When a Fe_{Pt} center in Pt2CuAl2 (P4/mbm) (1 in 12) is calculated with SOGGA, the density of states within about 0.4 eV of the Fermi level is 0.287 states/eV per atom.
We ran DFT (PBEsol) on a Cu_{In} center in TiAl3-type Pd3In (I4/mmm) (1 in 8) and found that its density of states within about 0.4 eV of the Fermi level is 0.750 states/eV per atom.
When a Se_{P} center (6-fold site) in Mo2P3 (P-6m2) (1 in 21) is calculated with DFT (PBEsol), the density of states within about 0.4 eV of the Fermi level is 0.269 states/eV per atom.
We ran LDA+U on CeNiB4 (I4/mmm) and found that its density of states within about 0.4 eV of the Fermi level is 0.930 states/eV per atom.
When BaLaCuO4 (I4mm) is calculated with r2SCAN meta-GGA, the density of states within about 0.4 eV of the Fermi level is 0.259 states/eV per atom.
We ran HISS on a neutral C_{i} center in Ag5Al7 (Pm) (24-atom cell) and found that its density of states within about 0.4 eV of the Fermi level is 0.234 states/eV per atom.
When Sc8Ir2Cu3AuIn2 (Pm) is calculated with HISS+SOC, the density of states within about 0.4 eV of the Fermi level is 0.429 states/eV per atom.
We ran DFT-LDA on Sc6SnGeS4 (C2/m) and found that its density of states within about 0.4 eV of the Fermi level is 0.559 states/eV per atom.